Q: What does r²SCAN give for hexagonal Ba5Re3O18N (space group P63cm)?
A: The energy separation ΔE to the next valence band is 0.00 eV.

Q: What does HSE06 give for monoclinic SnBa2F8 (space group C2/m)?
A: The theoretical min. direct gap is 6.73 eV, the theoretical SOC-corrected band gap is 6.71 eV and the theoretical direct band gap with SOC is 6.71 eV.

Task: estimate the r²SCAN result for tetragonal Cu4Pd4Ni (space group I4/mmm).
Answer: volume per atom 13.0 Å³/atom

Q: What does r²SCAN give for hexagonal In3Cu2PdSc3 (space group P-62m)?
A: The average partial charge on scandium by Bader partitioning is 1.54 e, the average partial charge on palladium by Bader partitioning is -1.17 e, the average partial charge on copper by Bader partitioning is -1.17 e and the average partial charge on indium by Bader partitioning is -0.37 e.

Q: What does r²SCAN give for monoclinic Be3Na4O5 (space group C2/c)?
A: The effective electron mass at 12° to the ab-plane normal is 0.45 m0, the electron effective mass in a direction tilted 12 degrees from the a axis is 0.49 m0 and the effective electron mass in the b direction is 0.59 m0.

Task: estimate the r²SCAN result for orthorhombic Ba2Si2O5(OH)2·H2O (space group Fdd2).
Answer: volume per atom 13.0 Å³/atom

Task: estimate the r²SCAN result for tetragonal Al3Pd2Rh (space group P4/mmm).
Answer: spectral position of the reflectivity minimum 450 nm and dip reflectivity R_dip 26 %

Measurements on Tl3Sm (Pm-3m) find a formation enthalpy of -37.91 kcal/mol (AuCu3 type, 298 K, DTA).
Q: What does r²SCAN give for cubic Tl3Sm (space group Pm-3m)?
A: The formation energy is -0.37 eV per atom.

Task: estimate the HSE06 result for trigonal K3FeP2O8 (space group P-3m1).
Answer: size of the largest magnetic moment inside any iron atomic sphere 4.13 μB

Q: What does r²SCAN give for monoclinic GaCuY2 (space group P21/m)?
A: The V_zz(Cu) is 6.50 ×10²¹ V/m², the Cu quadrupolar asymmetry parameter η_Q is 0.03, the abs(C_Q) for Cu is 34.6 MHz, the highest Cu NQR frequency is 17.3 MHz, the V_zz(Ga) is 2.93 ×10²¹ V/m² and the Ga quadrupolar asymmetry parameter η_Q is 0.82.

Task: estimate the r²SCAN result for Zr2Pd3Ga4 (space group Cmce).
Answer: Zr 4d contribution to N(E_F) in states per eV per Zr atom 1.28, Pd 4d contribution to N(E_F) in states per eV per Pd atom 0.30, Ga 4s contribution to N(E_F) in states per eV per Ga atom 0.037 and Ga 4p contribution to N(E_F) in states per eV per Ga atom 0.35

Q: What does r2SCAN shifted to the HSE06 gap give for stillwellite-type CaBPO5?
A: The RI at 589 nm (polarization ⊥ c) is 1.66 and the n (E ∥ c, λ = 589 nm) is 1.67.

Q: What does r²SCAN give for monoclinic RuO2 (space group P21/c)?
A: The elastic modulus c44 is 201 GPa, the elastic modulus c55 is 126 GPa, the elastic modulus c66 is 172 GPa, the elastic modulus c15 is -1.1 GPa, the elastic modulus c25 is -23.0 GPa and the elastic modulus c35 is -28.5 GPa.

Task: estimate the r²SCAN result for orthorhombic GaNi3Sc3 (space group Cmcm).
Answer: formation energy -0.54 eV per atom

Task: estimate the r²SCAN result for cubic AgBa2TeO6 (space group Fm-3m).
Answer: V_zz(Ag) 0.00 ×10²¹ V/m², V_zz(Ba) 0.00 ×10²¹ V/m², V_zz(Te) 0.00 ×10²¹ V/m², V_zz(O) 15.1 ×10²¹ V/m², O quadrupolar asymmetry parameter η_Q 0.00 and abs(C_Q) for O 9.32 MHz

Q: What does r2SCAN+U give for orthorhombic CuCaBaF6 (space group Imma)?
A: The largest spin magnetic moment in an atom-centered sphere is 0.81 μB, the splitting between spin-up and spin-down bands averaged over the top 1 eV of filled states is 0.016 eV, the average spin splitting within 1 eV above the conduction band minimum is 0.012 eV and the energy of the most stable non-altermagnetic spin configuration with respect to the most stable altermagnetic one is 0.1 meV per magnetic atom.

Task: estimate the r2SCAN+rVV10 result for monoclinic Zn2TlKCl8 (space group C2/m).
Answer: band center ε_3d − E_VBM of occupied Zn states -5.18 eV, Cl 3p electron count per atom (filled states) 5.6 and band center ε_3p − E_VBM of occupied Cl states -1.67 eV

Task: estimate the r²SCAN result for rhombohedral FeMn3Te6 (space group R3).
Answer: electronic DOS at the Fermi energy 0.38 per eV per atom

Task: estimate the r²SCAN result for monoclinic Y15LaO24 (space group C2).
Answer: hole effective mass m_h* at 3° from the (100) normal 3.9 m0, effective hole mass along a direction tilted 3° from the c axis 6.3 m0 and effective hole mass parallel to b 10 m0

Q: What does r2SCAN+rVV10 give for monoclinic UMg2Tl2Se6 (space group C2/m)?
A: The V_zz(U) is -3.52 ×10²¹ V/m² and the U quadrupolar asymmetry parameter η_Q is 0.43.

Q: What does r2SCAN shifted to the HSE06 gap give for monoclinic ScAuAs2O7 (space group C2)?
A: The long-wavelength refractive index is 1.92, the electronic contribution to the dielectric constant is 3.68, the real part of the complex refractive index at 589 nm is 1.96, the birefringence in the long-wavelength limit is 0.080, the Δn(589 nm) is 0.083 and the ν_d is 31.

Q: What does r²SCAN give for orthorhombic Ti2ScN2 (space group Immm)?
A: The electronic DOS at the Fermi energy is 0.51 per eV per atom.

Q: What does r²SCAN give for monoclinic YLa3N4 (space group P2/c)?
A: The La 5d electron count per atom (filled states) is 1.5, the band center ε_5d − E_VBM of occupied La states is -1.74 eV, the La 4f electron count per atom (filled states) is 0.2, the band center ε_4f − E_VBM of occupied La states is -1.21 eV, the Y 4d electron count per atom (filled states) is 1.4 and the band center ε_4d − E_VBM of occupied Y states is -1.63 eV.

Q: What does r²SCAN give for hexagonal In2Rh3Ba (space group P6/mmm)?
A: The electronic DOS at the Fermi energy is 0.52 per eV per atom.

Q: What does HSE06 give for CsBiO2 (space group C2/c)?
A: The theoretical min. direct gap is 3.40 eV, the theoretical SOC-corrected band gap is 3.32 eV and the theoretical direct band gap with SOC is 3.33 eV.

Q: What does r2SCAN+U+rVV10 give for tetragonal MnAgI4 (space group I-4)?
A: The Ag local moment is -0.09 μB, the Mn local moment is 4.42 μB and the I local moment is -0.11 μB.

Task: estimate the r²SCAN result for orthorhombic RuFeV6 (space group Cmmm).
Answer: spectral position of the reflectivity minimum 460 nm and dip reflectivity R_dip 56 %

Task: estimate the r²SCAN result for hexagonal In3CuRh2Mg3 (space group P-62m).
Answer: elastic modulus c11 161 GPa, elastic modulus c12 79.7 GPa, elastic modulus c13 64.5 GPa, elastic modulus c33 108 GPa and elastic modulus c44 38.5 GPa

Q: What does r2SCAN+U give for orthorhombic Pu2Rb2Br7 (space group Cmmm)?
A: The DOS-weighted average of E − E_F over occupied Br 4p states is -4.26 eV.

Task: estimate the r²SCAN result for trigonal Ga2Rh2YLa (space group P-3m1).
Answer: shear modulus μ 16.3 GPa, Young's modulus 46.2 GPa, Poisson's coefficient ν 0.42, mass per unit volume 7.57 g/cc, bulk modulus 91.1 GPa and elastic anisotropy (universal index) 2.0

Task: estimate the r²SCAN result for monoclinic Hf4C2N (space group C2/m).
Answer: elastic modulus c46 -22.0 GPa

Task: estimate the r²SCAN result for orthorhombic AlPt9Y2 (space group Cmmm).
Answer: reflectance at a wavelength of 450 nm 56 %, reflectance at a wavelength of 550 nm 62 %, reflectance at a wavelength of 633 nm 63 % and reflectance at a wavelength of 650 nm 63 %